Computed values

Crystal  Case  Theory  Remark  ΔΦB,n (> 0 when the effective work function increases) [eV]
one La atom replacing Hf in the W(001)/o-Hf0.5Zr0.5O2/W(001) structure  at interface 1, 2.4 Å from the electrode's outer plane, bonded to 6 O, 7.5×10¹³ per cm²  HSE06  one site in one model; includes another atom's leaving its site; only its sign was checked against measurements  0.06
substitutional Al at the Si site in an amorphous SiO2 stack between TaN(001) electrodes with 4.0 extra O/nm²  at interface 1, 2.4 Å from the electrode's outer plane, bonded to 4 O, 8.0×10¹³ per cm²  PBEsol  one site in one model; the defect moves or rebonds away from this site; includes another atom's leaving its site; only its sign was checked against measurements  0.36
O_i in an amorphous-Al2O3 stack bounded by W(110) electrodes, with 6.2 more O atoms per nm²  interface 1, 1.4 Å from the electrode's surface plane, 8.8×10¹³ /cm²  r2SCAN  one site in one model; only its sign was checked against measurements  0.20
H on O's site in a stack of monoclinic HfO2(010) between Pt(111) electrodes  1.7 Å from the electrode's outer plane at interface 1, at a site bonded to 2 Hf + 1 Pt, 9.4×10¹³ per cm²  r2SCAN  one site in one model; only its sign was checked against measurements  -0.27
an O vacancy in a stack of monoclinic HfO2(010) between TiN(001) electrodes  4.4 Å from the electrode's outer plane at interface 1, in the monoclinic HfO2, at a site bonded to 4 Hf, 9.4×10¹³ per cm²  LAK  one site in one model; another form of the defect shifts it differently; only its sign was checked against measurements  0.12
Ta on Hf's site in a stack of monoclinic HfO2(001) between TaC(001) electrodes  3.3 Å from the electrode's outer plane at interface 1, in the monoclinic HfO2, at a site bonded to 1 C + 5 O, 7.5×10¹³ per cm²  HSE06  one site in one model; the defect moves or rebonds away from this site; includes another atom's leaving its site; includes a wider rearrangement of the stack; another form of the defect shifts it differently; only its sign was checked against measurements  0.74
N vacancy in a stack of amorphous Al2O3 sandwiched between TiN(001) electrodes  4.2 Å into the electrode, measured from interface 1, bonded to 6×Ti, 8.6×10¹³/cm²  HSE06  one site in one model; only its sign was checked against measurements  0.02
interstitial O in a stack of amorphous HfO2 and amorphous SiO2 between TiN(001) electrodes with 1.7 more O per nm²  2.0 Å from the electrode's outer plane at interface 1 (with the amorphous HfO2), 8.6×10¹³ per cm²  HSE06  one site in one model; the defect moves or rebonds away from this site; includes a wider rearrangement of the stack; only its sign was checked against measurements  0.40
O vacancy (V_O) in an MIM stack of amorphous Al2O3 with Pt(111) electrodes  mixed Al/Pt site (2 Al, 1 Pt), 2.2 Å from the electrode's outermost plane at interface 2, 9.9×10¹³ cm⁻²  r2SCAN  one site in one model; another form of the defect shifts it differently; only its sign was checked against measurements  -0.51
N-for-O substitution in the W(110)/a-HfO2/W(110) stack (excess O: 6.2 nm⁻²)  mixed Hf/W site (1 Hf, 2 W), 1.3 Å from the electrode's outermost plane at interface 1, 8.8×10¹³ cm⁻²  PBEsol  one site in one model; only its sign was checked against measurements  0.02
interstitial H in a stack of monoclinic HfO2(010) between Mo(110) electrodes with 5.6 more O per nm²  3.3 Å inside the electrode from interface 1, 9.4×10¹³ per cm²  PBEsol  one site in one model; only its sign was checked against measurements  -0.01
Al substituting for Zr in a TiN(001)/monoclinic ZrO2(010)/TiN(001) stack carrying 5.5 extra O atoms per nm²  in m-ZrO2, 3.4 Å from the outermost atomic plane of the electrode at interface 1, coordinated by 7 O, 9.2×10¹³ cm⁻²  LAK  one site in one model; the defect moves or rebonds away from this site; includes a wider rearrangement of the stack; only its sign was checked against measurements  0.04
F substituting for O in an orthorhombic Hf0.5Zr0.5O2 stack between TiN(111) electrodes with 5.6 nm⁻² excess O  in o-Hf0.5Zr0.5O2, 3.8 Å from the electrode surface plane at interface 1, 2 Hf + 1 Zr site coordination, areal density 6.3×10¹³ cm⁻²  r2SCAN  one site in one model; the oxide holds a little charge at the Fermi level; only its sign was checked against measurements  -0.10
C on O's site in a stack of amorphous Ta2O5 between TiN(001) electrodes with 5.2 more O per nm²  electrode termination layer at interface 1, bonded to 1 Ta and 1 Ti atoms, sheet density 8.6×10¹³/cm²  LAK  one site in one model; the defect moves or rebonds away from this site; includes a wider rearrangement of the stack; only its sign was checked against measurements  0.02
interstitial H in a stack of amorphous HfO2 between Ru(0001) electrodes  3.2 Å inside the electrode from interface 1, 10.5×10¹³ per cm²  LAK  one site in one model; only its sign was checked against measurements  0.00
La on Al's site in a stack of amorphous Al2O3 between Mo(110) electrodes  at interface 1, 2.7 Å from the electrode's outer plane, bonded to 4 O, 8.9×10¹³ per cm²  HSE06  one site in one model; includes a wider rearrangement of the stack; only its sign was checked against measurements  0.17